Q: What does LC-ωPBE give for As2Ge2HgP2Zn [#1] (remark: doubtful: it includes the strain energy of another functional's geometry)?
A: The energy of mixing from ZnGePAs and HgGePAs in the Cc structure is 4.111 meV/atom.